r2SCAN+rVV10 gives Be and Zr co-doped wurtzite GaN (8.33% and 8.33% of cation sites, respectively) (stress-free, Ga40Be4Zr4N48 SQS supercell, one configuration, monodomain) (remark: not checked against measurements) a piezoelectric constant e33 of 1.05 C/m², a piezoelectric constant e31 of -0.45 C/m², a piezoelectric constant e15 of -0.28 C/m² and a piezoelectric constant e31,f of a clamped film of -0.78 C/m².
LDA gives polar orthorhombic (Pca21) Hf0.5Zr0.5O2 with Ce on 6.25% of the cation sites ((001) film at +1% biaxial strain, one quasi-random Hf15Zr15Ce2O64 cell, single domain, axis 1 the long one and 3 along the polarization as counted from fluorite) (remark: not checked against measurements) a piezoelectric constant e33 of -1.96 C/m², a piezoelectric constant e31 of -1.59 C/m², a piezoelectric constant e32 of -1.60 C/m², a piezoelectric constant e15 of -0.24 C/m² and a piezoelectric constant e24 of 0.67 C/m².
LDA predicts that wurtzite-type GaN with lanthanum substituted on 33.3% of the cation sites ((0001) film, +2% biaxial strain, one Ga32La16N48 SQS, single-domain) (remark: not checked against measurements; functionals disagree widely) has a piezoelectric constant e33 of 1.45 C/m².
LDA predicts that Ce-substituted wurtzite Zn0.67Mg0.33O (cation-site fraction 4.17%) with compensating cation vacancies (cation-site fraction 4.17%) (stress-free, Zn28Mg16Ce2O48 SQS supercell, one configuration, monodomain) (remark: not checked against measurements) has a piezoelectric constant e33 of 1.19 C/m², a piezoelectric constant e31 of -0.44 C/m², a piezoelectric constant e15 of -0.41 C/m² and a piezoelectric constant e31,f of a clamped film of -1.29 C/m².
LDA predicts that wurtzite Al0.67Sc0.33N with Y on 16.7% of the cation sites ((0001) film at +3% biaxial strain, one quasi-random Al24Sc16Y8N48 cell, single domain) (remark: not checked against measurements) has a piezoelectric constant e33 of 4.37 C/m², a piezoelectric constant e31 of -1.15 C/m², a piezoelectric constant e15 of -0.09 C/m² and a piezoelectric constant e31,f of a clamped film of -5.43 C/m².
HSE06 gives polar orthorhombic (Pca21) ZrO2 with Ca on 3.12% of the cation sites and compensating vacancies on 1.56% of the O sites (stress-free, one quasi-random Zr31CaO63 cell, single domain, axis 1 the long one and 3 along the polarization as counted from fluorite) (remark: not checked against measurements) a piezoelectric constant e33 of -1.19 C/m², a piezoelectric constant e31 of -1.67 C/m², a piezoelectric constant e32 of -1.72 C/m², a piezoelectric constant e15 of -0.28 C/m² and a piezoelectric constant e24 of 0.60 C/m².
LDA gives Ti-doped polar orthorhombic ZrO2 (Pca2₁) with Ti on 6.25% of cation sites (biaxially strained (0%) (001) film, one Zr30Ti2O64 special quasi-random supercell, monodomain state, direction 1 the long axis and direction 3 the polar axis, with P measured from fluorite) (remark: not checked against measurements) a piezoelectric constant e33 of -1.94 C/m², a piezoelectric constant e31 of -1.70 C/m², a piezoelectric constant e32 of -1.99 C/m², a piezoelectric constant e15 of -0.31 C/m² and a piezoelectric constant e24 of 0.81 C/m².
r2SCAN+rVV10 gives polar orthorhombic (Pca21) HfO2 with Mg on 3.12% of the cation sites and compensating vacancies on 1.56% of the O sites ((001) film at +1% biaxial strain, one quasi-random Hf31MgO63 cell, single domain, axis 1 the long one and 3 along the polarization as counted from fluorite) (remark: not checked against measurements) a piezoelectric constant e33 of -1.56 C/m², a piezoelectric constant e31 of -1.99 C/m², a piezoelectric constant e32 of -1.51 C/m², a piezoelectric constant e15 of -0.37 C/m² and a piezoelectric constant e24 of 0.52 C/m².
HSE06 gives wurtzite-structure AlN with an overall cation-site In fraction of 8.33% and the dopants filling adjacent cation layers along c in turn (variable-cell relaxation to zero stress, Al44In4N48 supercell, single-domain state) (remark: not checked against measurements) a piezoelectric constant e33 of 1.43 C/m², a piezoelectric constant e31 of -0.59 C/m², a piezoelectric constant e15 of -0.35 C/m² and a piezoelectric constant e31,f of a clamped film of -1.00 C/m².
r2SCAN+rVV10 predicts that wurtzite GaN with Be on 12.5% of the cation sites and compensating vacancies on 4.17% of the N sites (stress-free, Ga42Be6N46 SQS supercell, one configuration, monodomain) (remark: not checked against measurements) has a piezoelectric constant e33 of 0.74 C/m², a piezoelectric constant e31 of -0.42 C/m², a piezoelectric constant e15 of -0.28 C/m² and a piezoelectric constant e31,f of a clamped film of -0.61 C/m².
r²SCAN gives wurtzite AlN with Mg on 25% of the cation sites and Ta on 12.5% of the cation sites (stress-free, one quasi-random Al30Mg12Ta6N48 cell, single domain) (remark: not checked against measurements) a piezoelectric constant e33 of 1.95 C/m², a piezoelectric constant e31 of -0.53 C/m², a piezoelectric constant e15 of -0.25 C/m² and a piezoelectric constant e31,f of a clamped film of -1.44 C/m².
r²SCAN gives polar Pca2₁ HfO2 containing Y on 6.25% of cation sites together with compensating O-site vacancies on 1.56% of O sites (biaxially strained (0%) (111) film, one Hf30Y2O63 special quasi-random supercell, monodomain state, direction 1 the long axis and direction 3 the polar axis, with P measured from fluorite) (remark: not checked against measurements) a piezoelectric constant e33 of -1.15 C/m², a piezoelectric constant e31 of -1.58 C/m², a piezoelectric constant e32 of -1.36 C/m², a piezoelectric constant e15 of -0.25 C/m² and a piezoelectric constant e24 of 0.60 C/m².